Formula & Space group & Functional & Remark & Energy of mixing from CaLi4P2 and CaLi4As2 in the R-3m structure [meV/atom] \\
\hline
Li$_{8}$Ca$_{2}$As$_{3}$P & Pm & CAM-B3LYP & doubtful: it includes the strain energy of another functional's geometry & 2.070 \\